{"compound": "RhSbTe4", "space_group": "P2/m", "method": "r2SCAN+rVV10", "unscreened plasma energy of free electrons [eV]": 4.13, "least unscreened plasma energy over polarisations [eV]": 3.78, "lowest plasmon [eV]": 17.78, "plasmonic quality −ε1/ε2 at 633 nm": 0.05, "sunlight absorbed by an opaque piece [%]": 38, "daylight through a 10 nm film [%]": 14}
{"compound": "Tl₂In₂Se₃", "space_group": "C2/m", "method": "r2SCAN+rVV10", "calculated band gap with spin-orbit coupling [eV]": 0.00}
{"compound": "Y2PtSi3", "space_group": "Imm2", "method": "DFT (r2SCAN)", "colour CIELAB (L*)": 74, "colour CIELAB (a*)": -1, "colour CIELAB (b*)": -1, "colour CIELAB (C*)": 1}
{"compound": "CaY2S4", "space_group": "Pnma", "method": "r2SCAN shifted to the HSE06 gap", "calculated onset above band gap [eV]": 0.77, "onset of direct absorption at 10 per μm [eV]": 3.88, "direct absorption at 589 nm [per μm]": 0.00, "efficiency of an ideal solar cell 0.5 μm thick by direct absorption [%]": 3.0}
{"compound": "IrCuAl₂", "space_group": "Cmme", "method": "DFT (r2SCAN)", "colour CIELAB (L*)": 77, "colour CIELAB (a*)": 0.00, "colour CIELAB (b*)": 3, "colour CIELAB (C*)": 3}
{"compound": "TiMnPt2Ga2", "space_group": "P-3m1", "method": "DFT (r2SCAN)", "electrons per atom (filled shells, Ti 3d)": 2.9, "band centre from the Fermi level (filled shells, Ti 3d) [eV]": -2.01, "electrons per atom (filled shells, Mn 3d)": 5.5, "band centre from the Fermi level (filled shells, Mn 3d) [eV]": -3.07, "electrons per atom (filled shells, Pt 5d)": 9.0, "band centre from the Fermi level (filled shells, Pt 5d) [eV]": -4.01}
{"compound": "Ag₃MnCl₂F₆", "space_group": "C2/m", "method": "r2SCAN+U", "electrons per atom (filled shells, F 2p)": 5.6, "band centre from the Fermi level (filled shells, F 2p) [eV]": -3.96}
{"compound": "ZrV4Mo5", "space_group": "P4/mmm", "method": "DFT (r2SCAN)", "width of hyperbolic range [eV]": 0.00, "mean interband ε2 from 800 to 2500 nm": 49}
{"compound": "Li2Cu5Si4O14", "space_group": "P-1", "method": "r2SCAN+U", "electrons per atom (filled shells, Cu 3d)": 9.2, "band centre from the valence band top (filled shells, Cu 3d) [eV]": -3.18, "electrons per atom (filled shells, Si 3p)": 0.9, "band centre from the valence band top (filled shells, Si 3p) [eV]": -4.60, "electrons per atom (filled shells, O 2p)": 5.2, "band centre from the valence band top (filled shells, O 2p) [eV]": -3.03}
{"compound": "Sr₂SiSe₂S₂", "space_group": "P2₁/m", "method": "r2SCAN+rVV10 shifted to the HSE06 gap", "refractive index at 589 nm (along b)": 2.29, "refractive index at 589 nm (nearly perpendicular to the bc plane)": 2.32, "refractive index at 589 nm (at 4° from c)": 2.39}
{"compound": "HoCo₂B₂", "space_group": "I4/mmm", "method": "DFT (r2SCAN)", "quadrupole coupling size (B) [MHz]": 0.979, "highest NQR line (B) [MHz]": 0.489}
{"compound": "Mg₈Ag₂Al", "space_group": "Imm2", "method": "DFT (r2SCAN)", "calculated band gap [eV]": 0.00}
{"compound": "Na4CeAc3S8", "space_group": "R-3m", "method": "r2SCAN+rVV10", "distance to the next valence band of its spin [eV]": 1.88, "distance to the valence top of the other spin [eV]": 1.87}
{"compound": "Cs2KPuCl6", "space_group": "P21/c", "method": "r2SCAN+U", "sizes of spin moments (with spin-orbit coupling, Pu) [μB]": 4.55, "net spin moment (with spin-orbit coupling) [μB per formula unit]": 4.85}
{"compound": "La₂NiPt₃Sb₄", "space_group": "P4̄m2", "method": "hybrid DFT (HSE06)", "calculated band gap with spin-orbit coupling [eV]": 0.00}
{"compound": "MnAl", "space_group": "Pnma", "method": "DFT (r2SCAN)", "interband ε2 (0.5 eV)": 23, "interband ε2 (0.75 eV)": 32, "interband ε2 (1 eV)": 28, "interband ε2 (1.25 eV)": 23, "interband ε2 (1.5 eV)": 22, "interband ε2 (2 eV)": 17}
{"compound": "NiCu14Si", "space_group": "Amm2", "method": "DFT (r2SCAN)", "volume [Å³ per atom]": 11.4}
{"compound": "Ta3Zn2N", "space_group": "P4132", "method": "DFT (r2SCAN)", "electrons per atom (filled shells, Ta 5d)": 4.1, "band centre from the Fermi level (filled shells, Ta 5d) [eV]": -2.70, "electrons per atom (filled shells, Zn 3d)": 9.9, "band centre from the Fermi level (filled shells, Zn 3d) [eV]": -7.50, "electrons per atom (filled shells, N 2p)": 4.1, "band centre from the Fermi level (filled shells, N 2p) [eV]": -6.17}
{"compound": "Zr4Fe3Ru", "space_group": "P4/mmm", "method": "DFT (r2SCAN)", "mean Bader charge (Zr) [e]": 1.31, "mean Bader charge (Fe) [e]": -1.23, "mean Bader charge (Ru) [e]": -1.58}
{"compound": "RbCoNpS₃", "space_group": "P2₁/m", "method": "r2SCAN+rVV10 shifted to the HSE06 gap", "calculated onset above band gap [eV]": 0.07, "onset of direct absorption at 10 per μm [eV]": 0.93, "direct absorption at 589 nm [per μm]": 14, "efficiency of an ideal solar cell 0.5 μm thick by direct absorption [%]": 25.8}
{"compound": "Ba₂ZnBi₅", "space_group": "I4mm", "method": "r2SCAN+rVV10", "quadrupole coupling size (Zn) [MHz]": 18.8, "highest NQR line (Zn) [MHz]": 5.65}
{"compound": "PdInGa₅", "space_group": "P4/mmm", "method": "DFT (r2SCAN)", "field gradient Vzz (Pd) [×10²¹ V/m²]": -1.85, "field gradient's asymmetry (Pd)": 0.00, "quadrupole coupling size (Pd) [MHz]": 29.6, "highest NQR line (Pd) [MHz]": 8.87, "field gradient Vzz (In) [×10²¹ V/m²]": 6.75, "field gradient's asymmetry (In)": 0.00}
{"compound": "C₈H₂₀Cl₃NPd", "space_group": "Immm", "method": "hybrid DFT (HSE06)", "calculated band gap [eV]": 3.35}
{"compound": "Rb2CdPb", "space_group": "Cmcm", "method": "r2SCAN shifted to the HSE06 gap", "refractive index at long wavelengths": 3.50, "electronic permittivity": 12.3, "refractive index at 589 nm": 3.39, "birefringence at long wavelengths": 0.778, "birefringence at 589 nm": 1.954, "onset of direct absorption at 1 per μm [eV]": 0.70}